1. As on Si's site near the interface of SiO2 on Si0.75Ge0.25(001) strained to Si, a-SiO₂ side, 1.2 Å from interface 1, site with 4 O nearest neighbors: TASK (remark: one site in one model; includes a wider rearrangement of the stack; the same calculation in HSE06 missed its lab check) +1/0 CTL relative to the Si₀.₇₅Ge₀.₂₅ VBM 0.09 eV